Computed values

formula, system, functional, remark, result
gaseous ZnMe(Me-amd), "name: (N,N'-dimethylacetamidinato)(methyl)zinc", ωB97X-D3(BJ), -, "net atomic charge of zinc in the Hirshfeld scheme 0.49 e; Hirshfeld charge on the CH₃ ligand -0.25 e; Hirshfeld charge on the N,N'-dimethylacetamidinato ligand -0.24 e"
gaseous ZnEt⁺, "singlet, cation of: ethylzinc", ωB97X-D3(BJ), -, net atomic charge of zinc in the Hirshfeld scheme 0.80 e; total Hirshfeld charge of the C₂H₅ ligand 0.21 e
gaseous Zn(OiPr)⁻, "singlet, anion of: isopropoxozinc", ωB97X-D3(BJ), -, net atomic charge of zinc in the Hirshfeld scheme -0.35 e; Hirshfeld partial charge of the isopropoxo ligand -0.66 e
gaseous ZnH(OiPr), name: hydrido(isopropoxo)zinc, ωB97X-D3(BJ), -, net atomic charge of zinc in the Hirshfeld scheme 0.47 e; q_Hirshfeld(terminal H on central Zn) -0.15 e; Hirshfeld partial charge of the isopropoxo ligand -0.32 e
gaseous Zn(allyl)Cl⁻, "doublet, anion of: (allyl)chlorozinc", ωB97X-D3(BJ), -, net atomic charge of zinc in the Hirshfeld scheme 0.02 e; Hirshfeld partial charge on the allyl moiety -0.50 e; net atomic charge of chlorine in the Hirshfeld scheme -0.52 e; Hirshfeld spin density on Zn 0.74; Hirshfeld spin population on the allyl ligand 0.18; Hirshfeld spin density on Cl 0.07
gaseous ZnEt2(thf), name: diethyl(tetrahydrofuran)zinc, ωB97X-D3(BJ), -, net atomic charge of zinc in the Hirshfeld scheme 0.43 e; net Hirshfeld charge on each C2H5 ligand -0.28 e; Hirshfeld charge on the tetrahydrofuran ligand 0.13 e
gaseous ZnH(OMe), name: hydrido(methoxo)zinc, ωB97X-D3(BJ), -, net atomic charge of zinc in the Hirshfeld scheme 0.50 e; q_Hirshfeld(terminal H on central Zn) -0.14 e; methoxy group Hirshfeld charge q(OMe) -0.35 e
gaseous Zn(CH2tBu)Cl⁺, "doublet, cation of: chloro(neopentyl)zinc", ωB97X-D3(BJ), -, net atomic charge of zinc in the Hirshfeld scheme 0.64 e; Hirshfeld charge on the neopentyl ligand 0.54 e; net atomic charge of chlorine in the Hirshfeld scheme -0.19 e; Hirshfeld spin density on Zn 0.18; Hirshfeld spin population on the neopentyl ligand 0.76; Hirshfeld spin density on Cl 0.06
gaseous Zn(allyl)Me⁻, "doublet, anion of: (allyl)(methyl)zinc", ωB97X-D3(BJ), the ion is at best metastable, net atomic charge of zinc in the Hirshfeld scheme -0.04 e; Hirshfeld partial charge on the allyl moiety -0.54 e; Hirshfeld charge on the CH₃ ligand -0.42 e; Hirshfeld spin density on Zn 0.71; Hirshfeld spin population on the allyl ligand 0.16; sum of Hirshfeld atomic spin populations over the methyl ligand 0.14
gaseous ZnEt2(NHMe2)⁻, "doublet, in loosely held pieces, anion of: (dimethylamine)diethylzinc", ωB97X-D3(BJ), the ion is at best metastable, net atomic charge of zinc in the Hirshfeld scheme 0.00 e; Hirshfeld spin density on Zn 0.64
gaseous Zn(NMe2)2⁺, "doublet, cation of: bis(dimethylamido)zinc", ωB97X-D3(BJ), -, net atomic charge of zinc in the Hirshfeld scheme 0.65 e; lowest Hirshfeld charge on a single dimethylamido ligand -0.05 e; most positive Hirshfeld partial charge on a single N(CH3)2 ligand 0.40 e; Hirshfeld spin density on Zn -0.01; lowest Hirshfeld spin population of any NMe2 ligand 0.14; maximum spin population on an individual dimethylamide ligand from Hirshfeld analysis 0.87
gaseous ZnI2⁺, "doublet, cation of: zinc diiodide", ωB97X-D3(BJ), -, net atomic charge of zinc in the Hirshfeld scheme 0.52 e; minimum Hirshfeld charge on a single I atom -0.01 e; most positive Hirshfeld charge on a single I atom 0.49 e; Hirshfeld spin density on Zn 0.02; least positive Hirshfeld spin population of any iodine atom 0.03; highest I Hirshfeld spin population 0.95
gaseous ZnEt(OH)⁻, "doublet, anion of: ethyl(hydroxo)zinc", ωB97X-D3(BJ), the ion is at best metastable, net atomic charge of zinc in the Hirshfeld scheme -0.07 e; total Hirshfeld charge of the C₂H₅ ligand -0.45 e; charge on the hydroxy group from Hirshfeld population analysis -0.48 e; Hirshfeld spin density on Zn 0.71; Hirshfeld spin population summed over the atoms of the ethyl ligand 0.18; Hirshfeld ρs(OH ligand) 0.11
gaseous ZnMe(OEt)⁻, "doublet, anion of: ethoxo(methyl)zinc", ωB97X-D3(BJ), the ion is at best metastable, net atomic charge of zinc in the Hirshfeld scheme 0.01 e; Hirshfeld charge on the CH₃ ligand -0.41 e; Hirshfeld fragment charge of the ethoxido ligand -0.60 e; Hirshfeld spin density on Zn 0.71; sum of Hirshfeld atomic spin populations over the methyl ligand 0.15; Hirshfeld spin on the OEt group 0.14
gaseous ZnH(NEtMe), name: (ethylmethylamido)hydridozinc, ωB97X-D3(BJ), -, net atomic charge of zinc in the Hirshfeld scheme 0.42 e; q_Hirshfeld(terminal H on central Zn) -0.16 e; Hirshfeld partial charge on the ethylmethylamino group -0.25 e
gaseous Zn(NEtMe)2⁺, "doublet, cation of: bis(ethylmethylamido)zinc", ωB97X-D3(BJ), -, net atomic charge of zinc in the Hirshfeld scheme 0.59 e; least positive Hirshfeld charge on one ethylmethylamido ligand -0.03 e; most positive Hirshfeld charge on one ethylmethylamido ligand 0.44 e; Hirshfeld spin density on Zn 0.00; lowest Hirshfeld spin population on one ethylmethylamido ligand 0.12; highest Hirshfeld spin population on one ethylmethylamido ligand 0.88